Calculated properties

aminated monoclinic HfO2(001), with 3.8 bridging NH2 and 3.8 bridging OH per nm², then modified (added HCl: 5.7 per nm²), recoil ejection of NH4 from the surface, kick along the outward normal to the group NH4 as a whole, which has no covalent bonds to the surface and whose N lies 0.54 Å below the highest atom, 1.06 nm² cell at 0 K by r²SCAN → mean N-H bond length within the group (before the kick) 1.04 Å, H-Cl distance at its nearest contact with the surface (before the kick) 1.88 Å, total Bader charge of the group (before the kick) 0.79 e, Bader charge of the kicked N (before the kick) -1.31 e